Relaxed structures from a DFT study of Sb on Al's site at the Al core of the 90° Shockley partial in AlSb (F-43m)

They can include metastable forms and reference structures, such as a clean host or a free molecule. Learned potentials proposed many of the starting structures, and made any amorphous part.

The defect in the dipole's cell (Al287Sb289), relaxed in r2SCAN:
576
Lattice="21.3824 -21.4636 0.0156 23.9224 21.4636 -0.0279 0 0 17.4789" pbc="T T T"
Sb 22.236 -18.337 0.016
Al 24.726 -17.424 0.024
Sb 17.06 -14.755 0.014
Sb 24.623 -14.751 0.015
Al 19.585 -13.856 0.018
Al 27.104 -13.801 0.016
Sb 11.958 -11.184 0.022
Sb 19.56 -11.172 0.016
Sb 27.084 -11.144 0.01
Al 22.086 -10.277 0.016
Sb 22.131 -7.599 0.019
Sb 29.616 -7.61 0.01
Al 32.131 -6.753 0.028
Al 9.37 -6.695 0.024
Al 17.099 -6.7 0.009
Al 24.656 -6.694 0.018
Sb 32.179 -4.09 0.025
Sb 9.272 -4.004 0.031
Sb 17.235 -4.02 0.007
Sb 24.793 -4.016 0.021
Al 4.166 -3.125 0.018
Al 19.808 -3.129 0.017
Al 27.328 -3.109 0.02
Sb 20.184 -0.468 0.022
Al 1.229 0.456 0.021
Al 22.722 0.456 0.023
Sb 23.037 3.123 0.015
Sb 38.57 3.068 0.004
Sb 8.277 3.155 -0.001
Sb 15.657 3.26 0.027
Al 25.58 4.031 0.018
Al 33.306 3.953 0.047
Al 41.086 4.022 -0.007
Al 18.154 4.089 0.019
Sb 18.206 6.739 0.013
Sb 25.693 6.709 0.011
Sb 33.322 6.658 0.011
Al 13.223 7.623 -0.006
Al 20.711 7.624 0.006
Al 28.233 7.59 0.016
Al 35.87 7.564 0
Sb 13.209 10.269 -0.004
Sb 20.726 10.288 0.005
Sb 28.266 10.276 0.006
Al 15.73 11.1 0.009
Al 23.232 11.19 -0.002
Al 30.799 11.164 0.013
Sb 15.708 13.743 0.024
Sb 23.186 13.865 -0.009
Sb 30.768 13.855 -0.001
Al 18.181 14.691 -0.018
Al 25.695 14.759 -0.009
Sb 25.578 17.436 -0.019
Al 20.538 18.32 -0.023
Al 34.701 -3.292 0.14
Sb 3.792 -0.453 0.089
Al 8.572 0.484 0.094
Al 15.118 0.673 0.322
Sb 35.181 -0.678 0.499
Al 12.778 0.707 1.454
Sb 13.333 -3.907 2.035
Sb 37.811 -0.649 2.014
Al 13.26 -6.621 2.126
Sb 11.95 3.192 2.095
Al 9.463 7.657 2.138
Sb 18.473 -18.328 2.197
Al 20.98 -17.421 2.203
Sb 20.864 -14.747 2.2
Sb 28.356 -14.704 2.18
Al 15.744 -13.9 2.2
Al 23.373 -13.847 2.2
Sb 15.748 -11.191 2.194
Sb 23.344 -11.173 2.197
Sb 30.823 -11.161 2.176
Al 10.693 -10.253 2.213
Al 18.287 -10.284 2.203
Al 25.851 -10.259 2.201
Al 33.338 -10.33 2.197
Sb 33.324 -7.689 2.208
Sb 18.337 -7.592 2.211
Sb 25.891 -7.591 2.201
Sb 10.707 -7.532 2.205
Al 35.845 -6.91 2.239
Al 20.883 -6.702 2.206
Al 28.406 -6.694 2.197
Sb 5.486 -4.001 2.209
Sb 21.025 -4.021 2.216
Sb 28.519 -4.024 2.205
Al 38.234 -3.283 2.177
Al 31.044 -3.15 2.224
Al 15.981 -3.074 2.169
Al 23.578 -3.109 2.209
Sb 31.34 -0.48 2.218
Sb 23.955 -0.445 2.204
Al 19.049 0.447 2.229
Al 26.545 0.451 2.181
Al 42.792 0.468 2.16
Sb 4.592 3.122 2.19
Sb 19.309 3.118 2.203
Sb 26.849 3.123 2.19
Al 37.165 3.871 2.186
Al 21.821 4.031 2.201
Al 29.435 3.977 2.206
Al 7.037 4.105 2.172
Al 14.397 4.179 2.168
Sb 37.131 6.6 2.178
Sb 21.93 6.705 2.192
Sb 29.51 6.674 2.192
Sb 14.459 6.812 2.196
Al 32.065 7.549 2.221
Al 16.977 7.62 2.199
Al 24.447 7.613 2.193
Sb 16.978 10.269 2.205
Sb 24.483 10.293 2.186
Sb 32.089 10.262 2.196
Al 19.473 11.173 2.189
Al 27.005 11.189 2.187
Sb 19.425 13.838 2.183
Sb 26.975 13.873 2.18
Al 21.917 14.747 2.177
Al 29.499 14.776 2.187
Sb 21.796 17.417 2.164
Al 24.281 18.33 2.164
Sb 23.939 21.003 2.166
Sb 35.814 -4.296 2.305
Al 8.007 -3.056 2.256
Sb 16.55 -0.452 2.263
Al 5.083 0.469 2.26
Sb 34.521 3.049 2.259
Sb 7.689 -0.377 2.435
Al 33.826 0.444 2.444
Sb 12.779 -0.419 3.95
Sb 14.506 -7.529 4.347
Al 12.15 -3.017 4.268
Sb 41.542 -0.453 4.311
Al 38.934 0.402 4.258
Sb 15.56 3.118 4.321
Al 41.071 4.009 4.347
Al 10.725 4.149 4.295
Sb 10.722 6.796 4.301
Al 20.541 18.344 4.344
Sb 22.245 -18.33 4.386
Al 24.737 -17.418 4.392
Sb 17.057 -14.769 4.38
Sb 24.628 -14.747 4.383
Al 19.582 -13.864 4.383
Al 27.121 -13.833 4.382
Sb 11.958 -11.2 4.389
Sb 19.563 -11.182 4.381
Sb 27.088 -11.168 4.38
Al 22.088 -10.282 4.382
Al 29.591 -10.275 4.368
Al 14.481 -10.245 4.368
Sb 22.139 -7.605 4.383
Sb 29.608 -7.619 4.381
Al 32.118 -6.762 4.39
Al 17.07 -6.666 4.39
Al 24.661 -6.69 4.385
Al 9.445 -6.56 4.392
Sb 32.148 -4.115 4.421
Sb 39.472 -4.084 4.392
Sb 17.171 -3.976 4.403
Sb 24.805 -4.018 4.386
Sb 9.476 -3.821 4.397
Al 4.136 -3.135 4.383
Al 19.765 -3.11 4.391
Al 27.337 -3.104 4.401
Sb 35.123 -0.682 4.396
Sb 3.771 -0.462 4.38
Sb 27.709 -0.447 4.4
Al 15.281 0.434 4.417
Al 1.242 0.465 4.36
Al 22.71 0.455 4.399
Sb 23.049 3.123 4.38
Sb 30.672 3.073 4.414
Sb 38.542 3.074 4.356
Sb 8.238 3.267 4.367
Al 18.067 4.014 4.373
Al 25.594 4.028 4.375
Sb 33.323 6.622 4.425
Sb 18.176 6.684 4.379
Sb 25.706 6.713 4.37
Al 35.866 7.543 4.371
Al 20.684 7.589 4.374
Al 28.246 7.606 4.369
Al 13.218 7.666 4.375
Sb 13.211 10.306 4.377
Sb 20.712 10.26 4.368
Sb 28.29 10.3 4.365
Al 15.734 11.125 4.398
Al 23.217 11.173 4.37
Al 30.827 11.21 4.372
Sb 15.71 13.765 4.423
Sb 23.174 13.848 4.361
Sb 30.835 13.921 4.362
Al 18.179 14.716 4.375
Al 25.681 14.746 4.361
Sb 25.557 17.421 4.35
Al 34.638 -3.254 4.456
Sb 20.148 -0.45 4.462
Al 30.293 0.391 4.525
Al 33.285 3.904 4.476
Al 8.819 0.681 4.703
Al 11.183 0.672 5.768
Sb 11.919 3.175 6.44
Sb 30.834 -11.159 6.546
Al 13.251 -6.61 6.548
Sb 13.311 -3.897 6.538
Sb 37.935 -0.484 6.531
Al 42.799 0.46 6.493
Al 14.411 4.055 6.513
Sb 14.441 6.717 6.536
Al 9.477 7.651 6.498
Al 27.002 11.171 6.549
Sb 19.436 13.808 6.545
Sb 26.965 13.853 6.542
Al 21.919 14.749 6.545
Al 29.486 14.75 6.54
Sb 21.802 17.424 6.53
Al 24.289 18.337 6.537
Sb 23.977 21.016 6.53
Sb 18.454 -18.335 6.564
Al 20.968 -17.43 6.57
Sb 20.858 -14.752 6.57
Sb 28.362 -14.701 6.577
Al 15.772 -13.865 6.562
Al 23.37 -13.852 6.569
Sb 15.759 -11.167 6.55
Sb 23.34 -11.176 6.569
Al 10.691 -10.254 6.57
Al 18.297 -10.28 6.562
Al 25.848 -10.262 6.562
Al 33.342 -10.294 6.571
Sb 18.344 -7.597 6.558
Sb 25.89 -7.592 6.569
Sb 33.336 -7.65 6.58
Sb 10.704 -7.536 6.569
Al 35.844 -6.811 6.616
Al 20.886 -6.708 6.564
Al 28.405 -6.69 6.566
Sb 5.463 -4.035 6.554
Sb 21.023 -4.033 6.56
Sb 28.529 -4.027 6.581
Al 38.228 -3.155 6.563
Al 7.97 -3.071 6.557
Al 23.57 -3.119 6.563
Al 15.925 -3.043 6.605
Al 31.024 -3.047 6.586
Sb 23.92 -0.456 6.571
Sb 31.71 -0.488 6.599
Sb 7.37 -0.447 6.645
Al 4.885 0.46 6.601
Al 18.836 0.452 6.63
Al 26.452 0.467 6.553
Sb 34.695 3.001 6.648
Sb 4.594 3.135 6.561
Sb 19.276 3.107 6.561
Sb 26.824 3.134 6.566
Al 21.804 4.014 6.557
Al 29.396 4.022 6.569
Al 37.232 3.953 6.567
Al 7.054 4.107 6.57
Sb 21.924 6.693 6.557
Sb 29.49 6.708 6.563
Sb 37.173 6.657 6.554
Al 16.951 7.588 6.562
Al 24.445 7.598 6.554
Al 32.045 7.575 6.583
Sb 16.97 10.244 6.578
Sb 24.479 10.277 6.551
Sb 32.083 10.28 6.562
Al 19.471 11.146 6.553
Sb 35.81 -4.17 6.653
Sb 16.218 -0.371 6.772
Al 35.304 0.351 6.796
Sb 11.142 -0.436 8.274
Al 11.79 -3.036 8.616
Al 30.209 0.399 8.576
Al 39.174 0.444 8.646
Al 10.742 4.128 8.62
Al 27.112 -13.806 8.746
Sb 27.089 -11.146 8.749
Al 14.485 -10.274 8.739
Al 29.597 -10.264 8.728
Sb 14.532 -7.571 8.713
Sb 29.62 -7.605 8.747
Al 17.09 -6.701 8.746
Sb 39.479 -4.125 8.714
Sb 17.224 -4.022 8.737
Al 19.795 -3.132 8.749
Al 27.298 -3.107 8.739
Sb 20.157 -0.47 8.748
Sb 41.679 -0.471 8.713
Sb 27.639 -0.447 8.737
Al 22.691 0.457 8.738
Sb 8.306 3.134 8.718
Sb 23.031 3.122 8.747
Sb 30.648 3.073 8.738
Sb 38.579 3.082 8.749
Sb 15.64 3.265 8.733
Al 25.574 4.031 8.746
Al 41.093 4.035 8.731
Al 18.141 4.083 8.747
Sb 18.207 6.735 8.746
Sb 25.689 6.709 8.746
Sb 10.716 6.775 8.677
Al 35.854 7.549 8.731
Al 13.223 7.626 8.711
Al 20.711 7.618 8.742
Al 28.228 7.595 8.75
Sb 13.215 10.271 8.721
Sb 20.728 10.283 8.742
Sb 28.264 10.279 8.742
Al 23.233 11.186 8.736
Al 30.798 11.164 8.748
Sb 23.188 13.86 8.729
Sb 30.769 13.855 8.733
Al 18.186 14.684 8.725
Al 25.697 14.756 8.728
Sb 25.582 17.432 8.72
Al 20.547 18.312 8.723
Sb 22.242 -18.335 8.757
Al 24.732 -17.424 8.754
Sb 17.062 -14.747 8.752
Sb 24.628 -14.75 8.754
Al 19.587 -13.852 8.755
Sb 11.95 -11.194 8.758
Sb 19.558 -11.171 8.753
Al 22.084 -10.278 8.752
Sb 22.124 -7.601 8.755
Al 9.367 -6.683 8.753
Al 24.648 -6.696 8.751
Al 32.132 -6.741 8.764
Sb 32.173 -4.082 8.763
Sb 9.277 -3.998 8.751
Sb 24.773 -4.023 8.755
Al 4.169 -3.126 8.75
Sb 3.795 -0.455 8.834
Al 1.243 0.459 8.776
Al 8.664 0.454 8.769
Al 33.266 3.887 8.779
Sb 33.315 6.611 8.755
Al 15.724 11.134 8.757
Sb 15.695 13.787 8.787
Al 34.693 -3.297 8.899
Al 15.119 0.677 9.057
Sb 35.166 -0.681 9.352
Al 12.719 0.704 10.075
Sb 37.816 -0.655 10.652
Sb 13.322 -3.882 10.758
Sb 11.952 3.193 10.784
Al 9.463 7.659 10.847
Sb 18.482 -18.323 10.933
Al 20.988 -17.418 10.94
Sb 20.865 -14.745 10.937
Sb 28.361 -14.716 10.916
Al 15.739 -13.9 10.936
Al 23.373 -13.848 10.934
Sb 15.742 -11.192 10.93
Sb 23.339 -11.175 10.934
Sb 30.826 -11.161 10.909
Al 10.691 -10.251 10.946
Al 18.283 -10.287 10.94
Al 25.846 -10.265 10.934
Al 33.349 -10.347 10.923
Sb 33.337 -7.708 10.928
Sb 18.329 -7.596 10.947
Sb 25.879 -7.598 10.935
Sb 10.706 -7.529 10.935
Al 20.874 -6.708 10.942
Al 28.393 -6.707 10.928
Al 13.257 -6.608 10.867
Sb 5.486 -4.003 10.945
Sb 28.486 -4.037 10.927
Al 38.249 -3.285 10.908
Al 31.001 -3.159 10.939
Al 15.982 -3.084 10.908
Al 23.552 -3.115 10.938
Sb 31.245 -0.482 10.86
Sb 23.863 -0.446 10.946
Al 26.412 0.472 10.907
Al 42.815 0.476 10.906
Sb 4.598 3.122 10.927
Sb 19.305 3.112 10.932
Sb 26.823 3.132 10.934
Al 37.161 3.876 10.92
Al 21.818 4.027 10.937
Al 29.409 3.997 10.929
Al 7.048 4.089 10.86
Al 14.399 4.177 10.88
Sb 37.121 6.602 10.913
Sb 21.929 6.702 10.93
Sb 29.497 6.689 10.933
Sb 14.457 6.809 10.921
Al 32.059 7.544 10.948
Al 16.977 7.615 10.929
Al 24.446 7.611 10.93
Sb 16.979 10.265 10.936
Sb 24.483 10.29 10.925
Sb 32.089 10.26 10.93
Al 19.477 11.164 10.927
Al 27.005 11.189 10.925
Sb 19.433 13.828 10.922
Sb 26.976 13.872 10.918
Al 21.924 14.739 10.917
Al 29.5 14.773 10.919
Sb 21.806 17.41 10.906
Al 24.29 18.326 10.904
Sb 23.952 20.999 10.919
Al 35.836 -6.859 11.016
Sb 21.006 -4.028 10.95
Al 8.012 -3.076 10.972
Sb 16.542 -0.459 11.002
Al 19.049 0.442 10.973
Al 5.083 0.47 10.995
Sb 34.513 3.013 11.02
Sb 35.794 -4.216 11.11
Sb 7.705 -0.391 11.108
Al 33.724 0.428 11.29
Sb 12.833 -0.471 12.61
Al 38.903 0.439 12.937
Al 10.726 4.181 12.94
Al 12.124 -3.074 13.015
Sb 41.499 -0.462 13.012
Al 30.096 0.443 13.042
Sb 15.568 3.126 13.043
Sb 10.714 6.819 13.032
Sb 22.247 -18.333 13.126
Al 24.737 -17.42 13.125
Sb 17.058 -14.762 13.115
Sb 24.619 -14.753 13.121
Al 19.585 -13.863 13.119
Al 27.112 -13.848 13.11
Sb 11.955 -11.194 13.125
Sb 19.56 -11.183 13.119
Sb 27.072 -11.188 13.115
Al 22.085 -10.287 13.119
Al 29.575 -10.314 13.101
Al 14.481 -10.244 13.106
Sb 29.57 -7.666 13.112
Sb 22.128 -7.61 13.12
Sb 14.506 -7.526 13.084
Al 32.093 -6.885 13.112
Al 17.073 -6.672 13.131
Al 24.649 -6.7 13.118
Al 9.445 -6.584 13.129
Sb 32.076 -4.256 13.1
Sb 39.477 -4.096 13.122
Sb 17.174 -3.98 13.142
Sb 24.774 -4.027 13.118
Sb 9.459 -3.84 13.131
Al 4.142 -3.14 13.12
Al 19.769 -3.115 13.136
Al 27.298 -3.122 13.111
Sb 3.779 -0.466 13.119
Sb 27.576 -0.451 13.107
Al 1.246 0.464 13.109
Sb 23.04 3.125 13.124
Sb 30.655 3.087 13.14
Sb 38.554 3.102 13.083
Sb 8.241 3.308 13.11
Al 18.087 4.01 13.11
Al 25.581 4.038 13.117
Al 41.091 4.02 13.08
Sb 18.176 6.678 13.112
Sb 25.701 6.72 13.114
Al 20.686 7.585 13.115
Al 28.24 7.613 13.111
Al 35.864 7.55 13.107
Al 13.224 7.657 13.102
Sb 13.21 10.297 13.115
Sb 20.714 10.256 13.109
Sb 28.287 10.305 13.107
Al 15.735 11.108 13.13
Al 23.22 11.169 13.111
Al 30.826 11.208 13.106
Sb 23.179 13.844 13.103
Sb 30.83 13.919 13.098
Al 18.185 14.701 13.112
Al 25.685 14.743 13.101
Sb 25.562 17.419 13.093
Al 20.542 18.334 13.077
Sb 20.136 -0.452 13.215
Al 15.326 0.454 13.174
Al 22.69 0.459 13.163
Al 33.284 3.919 13.211
Sb 33.315 6.632 13.161
Sb 15.717 13.749 13.159
Al 34.508 -3.318 13.283
Al 8.609 0.713 13.398
Sb 33.991 -0.694 13.763
Sb 11.165 0.689 14.578
Sb 31.384 -0.666 15.089
Sb 37.921 -0.506 15.179
Al 42.748 0.454 15.222
Sb 11.915 3.365 15.175
Al 9.469 7.646 15.243
Sb 18.451 -18.337 15.3
Al 20.966 -17.434 15.308
Sb 20.851 -14.758 15.309
Sb 28.351 -14.692 15.316
Al 15.788 -13.852 15.302
Al 23.362 -13.861 15.309
Sb 15.767 -11.159 15.287
Sb 23.327 -11.187 15.308
Sb 30.829 -11.167 15.288
Al 10.694 -10.257 15.312
Al 18.304 -10.277 15.303
Al 25.835 -10.282 15.3
Al 33.342 -10.318 15.316
Sb 33.33 -7.676 15.323
Sb 18.35 -7.594 15.3
Sb 25.862 -7.616 15.306
Sb 10.705 -7.537 15.313
Al 35.842 -6.854 15.347
Al 20.892 -6.707 15.307
Al 28.376 -6.747 15.302
Al 13.255 -6.626 15.292
Sb 28.444 -4.085 15.304
Sb 5.458 -4.041 15.298
Sb 21.03 -4.032 15.306
Sb 13.326 -3.903 15.274
Al 30.963 -3.295 15.283
Al 38.212 -3.186 15.284
Al 7.975 -3.112 15.302
Al 23.576 -3.118 15.311
Sb 23.929 -0.454 15.326
Al 4.878 0.465 15.337
Al 26.457 0.479 15.315
Sb 4.589 3.137 15.301
Sb 19.279 3.108 15.308
Sb 26.819 3.142 15.307
Al 21.807 4.017 15.306
Al 29.387 4.023 15.302
Al 37.269 3.999 15.307
Al 7.039 4.123 15.329
Al 14.504 4.052 15.269
Sb 14.428 6.715 15.281
Sb 21.923 6.694 15.302
Sb 29.491 6.709 15.303
Sb 37.187 6.691 15.289
Al 16.955 7.57 15.298
Al 24.444 7.6 15.3
Al 32.041 7.59 15.319
Sb 16.972 10.223 15.306
Sb 24.479 10.279 15.295
Sb 32.08 10.291 15.299
Al 19.47 11.141 15.293
Al 27.002 11.171 15.294
Sb 19.437 13.806 15.286
Sb 26.965 13.853 15.285
Al 21.919 14.748 15.283
Al 29.488 14.742 15.282
Sb 21.8 17.426 15.269
Al 24.287 18.338 15.274
Sb 23.942 21.014 15.257
Sb 35.803 -4.211 15.394
Al 15.947 -3.047 15.35
Sb 7.38 -0.472 15.411
Al 18.851 0.453 15.388
Sb 34.73 3.08 15.387
Sb 16.23 -0.373 15.527
Al 35.461 0.48 15.612
Sb 11.077 -0.471 17.226
Al 11.813 -3.122 17.37
Sb 41.622 -0.468 17.444
Sb 27.771 -0.45 17.43
Al 30.375 0.445 17.422
Al 39.08 0.402 17.393
Sb 10.71 6.782 17.425
Al 14.495 -10.275 17.479
Al 29.595 -10.269 17.474
Sb 14.542 -7.576 17.454
Sb 39.468 -4.112 17.452
Sb 30.7 3.11 17.457
Al 10.713 4.136 17.456
